{"formula": "LiBe2BO3F2", "sg": "Ccc2, no. 37", "xc": "r2SCAN+rVV10", "mean atomic volume [A^3/atom]": 12.7}
{"formula": "Li3MoO4(OH)", "sg": "Cc", "xc": "r2SCAN+rVV10", "mean atomic volume [A^3/atom]": 8.9}